formula & space group & system & method & remark & result \\
\hline
gaseous SnMe2(OMe)2⁻ & - & doublet, anion of: dimethoxodimethyltin & ωB97X-D3(BJ) & - & ZPE correction 4.122 eV \\
Ge & - & C$_{\mathrm{Ge}}$–N$_{\mathrm{Ge}}$, at the measured lattice, charge -3, atom: Ge with 1 N at 1.87 Å and 3 Ge at 2.44 to 2.45 Å, 1.9 Å from the defect & r²SCAN ΔSCF & such values missed their lab check; one k-point can split like atoms by about 0.3 eV & Ge 2p core-electron binding energy shift (ΔCEBE) relative to the pristine lattice -0.18 eV; Ge 2p BE shift due to initial-state effects, relative to the perfect lattice -0.34 eV; final-state contribution to the Ge 2p core-level shift relative to the perfect crystal 0.16 eV \\
beta-Ga$_{2}$O$_{3}$ & C2/m, monoclinic & F$_{\mathrm{O}}$–V$_{\mathrm{Ga}}$, charge -1, spin 1/2, on the Ga site with 4 O at a mean 1.84 Å and the O site with 3 Ga at a mean 1.91 Å, about Cs symmetry, nucleus: F with 2 Ga at 1.95 to 1.96 Å, part of the defect, 6.31 Å from the atom with the most spin & HSE06 hybrid DFT & in a test radical the isotropic part was over 25% off the all-electron value & ¹⁹F isotropic hyperfine interaction A$_{iso}$ 0.31 MHz; anisotropic ¹⁹F hyperfine constant b (A∥ = a + 2b) -0.22 MHz \\
low-density amorphous InGaZnO$_{4}$ (5.53 g/cm³) & - & O atom (neighbours Ga at 1.91 Å (which has 5 O), In at 2.22 Å (5 O), In at 2.24 Å (5 O), In at 2.26 Å (5 O); 2.45 Å from the defect) at an O vacancy holding one H (charge +1; as H on metal; the missing O was bonded to 3 In and 1 Ga; nearest metals Ga at 1.9 Å, In at 2.5 Å, In at 2.5 Å, In at 2.6 Å and Ga at 3.3 Å) & r2SCAN meta-GGA & not checked against measurements; a learned potential made the glass; without the cell's charged background, about 0.2 eV higher per unit of positive charge; with the core hole its sign may differ & O 1s XPS binding energy shift (initial-state approximation) referenced to the mean of all O sites in the defect-free film 0.61 eV; initial-state O 1s core-level binding energy shift relative to the same atom in the defect-free structure 0.41 eV \\